* Rb2PbCdCl6 (Fm-3m): r²SCAN+rVV10 Rb-site V_zz 0.00 ×10²¹ V/m², Pb-site V_zz 0.00 ×10²¹ V/m², Cd-site V_zz 0.00 ×10²¹ V/m², Cl-site V_zz 9.46 ×10²¹ V/m², Cl quadrupolar asymmetry parameter η_Q 0.00, Cl NQCC (absolute value) 18.7 MHz
* LaAc(AsO4)2 (I-4m2): r2SCAN La-site V_zz -7.51 ×10²¹ V/m², La quadrupolar asymmetry parameter η_Q 0.00, La NQCC (absolute value) 37.4 MHz, highest NQR transition frequency for La 8.02 MHz, Ac-site V_zz -11.3 ×10²¹ V/m², Ac quadrupolar asymmetry parameter η_Q 0.00
* In3Zr5Mg (P63/mcm): r2SCAN Mg-site V_zz -0.31 ×10²¹ V/m², Mg quadrupolar asymmetry parameter η_Q 0.00, Mg NQCC (absolute value) 1.47 MHz, highest NQR transition frequency for Mg 0.442 MHz, In-site V_zz -5.96 ×10²¹ V/m², In quadrupolar asymmetry parameter η_Q 0.75
* UBe2CsCl8 (R-3): r²SCAN+U Cs-site V_zz 4.98 ×10²¹ V/m², Cs quadrupolar asymmetry parameter η_Q 0.00, Cs NQCC (absolute value) 0.413 MHz, highest NQR transition frequency for Cs 0.089 MHz, Be-site V_zz -0.37 ×10²¹ V/m², Be quadrupolar asymmetry parameter η_Q 0.00
* Bi2MgSr (I4/mmm): r²SCAN+rVV10 Sr-site V_zz 0.63 ×10²¹ V/m², Sr quadrupolar asymmetry parameter η_Q 0.00, Sr NQCC (absolute value) 4.65 MHz, highest NQR transition frequency for Sr 0.774 MHz, Mg-site V_zz 0.07 ×10²¹ V/m², Mg quadrupolar asymmetry parameter η_Q 0.00
* SnZnF4 (P-1): r2SCAN Sn-site V_zz -19.2 ×10²¹ V/m², Sn quadrupolar asymmetry parameter η_Q 0.27
* Sn2Mg3Ba (C2/m): r2SCAN Ba-site V_zz 3.65 ×10²¹ V/m², Ba quadrupolar asymmetry parameter η_Q 0.43, Ba NQCC (absolute value) 20.8 MHz, highest NQR transition frequency for Ba 10.7 MHz
* Au2Nb (P6/mmm): r2SCAN Nb-site V_zz -3.93 ×10²¹ V/m², Nb quadrupolar asymmetry parameter η_Q 0.00, Nb NQCC (absolute value) 30.4 MHz, highest NQR transition frequency for Nb 5.07 MHz
* Al2NiMn (P4/mmm): r2SCAN Mn-site V_zz -1.01 ×10²¹ V/m², Mn quadrupolar asymmetry parameter η_Q 0.00, Mn NQCC (absolute value) 8.08 MHz, highest NQR transition frequency for Mn 2.42 MHz, Ni-site V_zz 1.04 ×10²¹ V/m², Ni quadrupolar asymmetry parameter η_Q 0.00
* ZrYSi (P4/nmm): r2SCAN Si-site V_zz -0.23 ×10²¹ V/m², Si quadrupolar asymmetry parameter η_Q 0.00
* TlMgPS4 (P21/m): r2SCAN P-site V_zz -0.67 ×10²¹ V/m², P quadrupolar asymmetry parameter η_Q 0.42
* Au3Cs6HBr2 (C2/m): r²SCAN+rVV10 H-site V_zz -0.008 ×10²¹ V/m², H quadrupolar asymmetry parameter η_Q 0.22, H NQCC (absolute value) 0.0006 MHz, highest NQR transition frequency for H 0.0005 MHz, Br-site V_zz -0.62 ×10²¹ V/m², Br quadrupolar asymmetry parameter η_Q 0.18